According to r2SCAN, Y3Rh2PtZn3 in P-62m has a unscreened plasma energy of free electrons of 3.98 eV, a least unscreened plasma energy over polarisations of 3.53 eV, a lowest plasmon of 12.69 eV, a plasmonic quality −ε1/ε2 at 633 nm of 0.14, a sunlight absorbed by an opaque piece of 38 % and a daylight through a 10 nm film of 25 %.